DFT results

crystal	space group	functional	remark	formation energy [eV/atom]
Pb4Sn4S4Te3Se	Cm	DFT (PBEsol)	-	-0.42
Cs3K2AgSb2	R-3m	optPBE-vdW	doubtful: it includes the strain energy of another functional's geometry	-0.50
Ba4Cd2AsP3	Cm	PET-OMat-S (machine-learned potential)	-	-0.84
Ti4CrN5	R-3m	r2SCAN+rVV10	doubtful: it includes the strain energy of another functional's geometry	-1.80